First-principles data

| compound | symmetry | case | method | formation energy [eV per atom] |
|---|---|---|---|---|
| Sr2AgMg | P21/m | - | PBEsol | -0.1 |
| LaRuIrAsSi | P4mm, No. 99 | (2,2) superlattice | r²SCAN | -1.0 |